Computed values

With r2SCAN+rVV10, we obtain for La5CoSb2 [Pbam] a ΔHf of -0.8 eV/atom.

With r2SCAN, we obtain for Pm3AgO6 [P-1] a NN Ag–O separation of 1.99 angstrom and a NN Pm–O separation of 2.29 angstrom.

Calculations on FeTiO3 [Cc] with HSE06 yield a calculated smallest direct band-gap energy Eg,dir of 2.31 eV.

With r2SCAN, we obtain for Mn2Zn [Cmcm] a ΔHf of -0.1 eV/atom.

Calculations on La3RhAl [C2/m] with r2SCAN yield an absorption cross section per particle volume (C_abs/V) for a small sphere immersed in water, 400 to 700 nm of 16 μm²/μm³ and an absorption cross section per particle volume (C_abs/V) for a small sphere immersed in water, 700 to 1350 nm of 5.0 μm²/μm³.

Calculations on Co3Ni2Rh [Fddd] with r2SCAN yield a plasma energy of 5.47 eV, a Fermi velocity vF (rms) of 4.06 ×10⁵ m/s, a resistivity–mean free path product (ρλ) of 9.16 ×10⁻¹⁶ Ω m², a smallest principal plasma frequency of 5.32 eV, a largest principal value of ωp of 5.56 eV and a best-axis ρλ of 8.56 ×10⁻¹⁶ Ω m².

With r2SCAN+rVV10, we obtain for InSn4Te5 [R-3m] a spectral position of the reflectivity minimum of 480 nm and a reflectance at the local minimum of the reflection spectrum of 63 %.

Calculations on Hf3AlO [Cmcm] with r2SCAN yield a ρλ along the worst axis of 34.8 ×10⁻¹⁶ Ω m².